First-principles data

r2SCAN+rVV10 gives sphalerite-type Zn0.67Mg0.33O with Ga occupying 4.17% of the cation sublattice and compensating vacancies occupying 2.08% of it (stress-free, one quasi-random Zn29Mg16Ga2O48 cell) a V/N_cation of 23.42 Å^3.
r2SCAN + T-matrix and Boltzmann transport gives the Pb(In) defect in ZnInGaO4 (R3m) (ordered model, charge +1, no free-carrier scattering, 1e20 defects/cm³, averaged over directions) (remark: this method missed its lab check on dopants that give free carriers; the real, disordered material conducts heat much less well) a LTC at 300 K with the defect modelled solely by its mass difference ΔM of 21.2 W/(m·K).
transition-state theory with Eckart tunneling on ωB97M-V//ωB97X-D3(BJ) gives the gas-phase protolysis Pt(MeCp)(CH3)3 + CH3SH → Pt(CH3S)(MeCp)(CH3)2 + CH4 (remark: this method missed its lab check on rates) a high-pressure-limit log₁₀(reaction efficiency per collision) at 100 °C of -25.3, a high-pressure-limit log₁₀(reaction efficiency per collision) at 200 °C of -21.2, a high-pressure-limit log₁₀(reaction efficiency per collision) at 300 °C of -18.4 and a high-pressure-limit log₁₀(reaction efficiency per collision) at 400 °C of -16.5.
r2SCAN gives an In atom (bonded to 5 O; 3.38 Å from the defect) at interstitial H (charge -1; as H on metal; nearest metals In at 1.8 Å, In at 1.9 Å, Zn at 2.7 Å, Zn at 3.4 Å and In at 3.4 Å) in amorphous InGaZnO_x (In/Ga/Zn molar ratio 5/1/3) (remark: not checked against measurements; a learned potential made the glass; usually not the lowest form at this charge; includes a lasting rearrangement of the glass; without the cell's charged background, about 0.2 eV higher per unit of positive charge; with the core hole its sign may differ) an initial-state contribution to the In 1s binding energy shift from the average over In atoms in the defect-free film of 0.02 eV and an initial-state In 1s core-level binding energy shift relative to the same atom in the defect-free structure of -0.04 eV.